First-principles data

a-GaZnO (Ga:Zn = 2:1), Ga atom (bonded to 4 O; 3.80 Å from the defect) at an O vacancy (charge 0; the missing O was bonded to 2 Ga and 1 Zn; nearest metals Zn at 1.6 Å, Ga at 1.7 Å, Ga at 2.4 Å, Ga at 3.1 Å and Ga at 3.2 Å) by r²SCAN (remark: such values missed their lab check; a learned potential made the glass) → quadrupole coupling C_Q of ⁷¹Ga -7.3 MHz, field-gradient asymmetry η 0.84